When trigonal InAl₅N₆ (No. 156) (biaxially strained by -2.4% in the (0001) plane, cell otherwise fixed) is calculated with PET-OMAD-S (machine-learned potential), the strain energy per atom is 19.06 meV per atom and the average in-plane stress (tensile positive) is -11.87 GPa.
When a 2D form of TaRe₂S₅Se (uniaxially strained in-plane by -1.2%, normal to a shortest lattice vector) is calculated with SevenNet-l3i5 (machine-learned potential), the strain energy per atom is 0.960 meV per atom and the uniaxial membrane stress (negative in compression) is -0.828 N/m.